[rev-vdW-DF2] CaAuBi (P6_3/mmc, hexagonal): elastic modulus C44 = 14.52 GPa, Hill-averaged Poisson ratio = 0.390, longitudinal sound speed in the polycrystalline material = 2.633 km s⁻¹, isotropic aggregate VS = 1.118 km s⁻¹, ΘD (elastic) = 124.3 K
[HSE06 hybrid DFT] Sc4CPb2 (I4/mmm, tetragonal): elastic modulus C44 = 30.49 GPa, Hill-averaged Poisson ratio = 0.240, longitudinal sound speed in the polycrystalline material = 4.715 km s⁻¹, isotropic aggregate VS = 2.756 km s⁻¹, ΘD (elastic) = 327.2 K
[SevenNet-l3i5 (machine-learned potential)] Cs2AlH5 (P4/mmm, tetragonal): elastic modulus C44 = 14.35 GPa, Hill-averaged Poisson ratio = 0.203, longitudinal sound speed in the polycrystalline material = 3.316 km s⁻¹, isotropic aggregate VS = 2.025 km s⁻¹, ΘD (elastic) = 243.9 K
[MACE-MPA-0 (machine-learned potential)] Mn2Co3Ni5 (P4/mmm, tetragonal): elastic modulus C44 = 135.3 GPa, Hill-averaged Poisson ratio = 0.241, longitudinal sound speed in the polycrystalline material = 5.803 km s⁻¹, isotropic aggregate VS = 3.391 km s⁻¹, ΘD (elastic) = 499.7 K
[SevenNet-l3i5 (machine-learned potential)] Y2MnCu4As3 (P-4m2, tetragonal): elastic modulus C44 = 25.92 GPa, Hill-averaged Poisson ratio = 0.364, longitudinal sound speed in the polycrystalline material = 4.407 km s⁻¹, isotropic aggregate VS = 2.038 km s⁻¹, ΘD (elastic) = 265.2 K
[SevenNet-0 (machine-learned potential)] FeIn3 (P4_2/mnm, tetragonal) (remark: doubtful: it relaxed to a cell whose proportions differ from the given one's by over 8%): elastic modulus C44 = 16.86 GPa, Hill-averaged Poisson ratio = 0.384, longitudinal sound speed in the polycrystalline material = 3.154 km s⁻¹, isotropic aggregate VS = 1.368 km s⁻¹, ΘD (elastic) = 165.6 K
[PET-MAD-S 1.6 (machine-learned potential)] MgBeCd2Te4 (P3m1, trigonal): elastic modulus C44 = 11.83 GPa, Hill-averaged Poisson ratio = 0.336, longitudinal sound speed in the polycrystalline material = 3.442 km s⁻¹, isotropic aggregate VS = 1.710 km s⁻¹, ΘD (elastic) = 180.7 K
[PET-OMAD-S (machine-learned potential)] LuMgSn2 (P4/nmm, tetragonal): elastic modulus C44 = 34.16 GPa, Hill-averaged Poisson ratio = 0.296, longitudinal sound speed in the polycrystalline material = 3.477 km s⁻¹, isotropic aggregate VS = 1.873 km s⁻¹, ΘD (elastic) = 216.8 K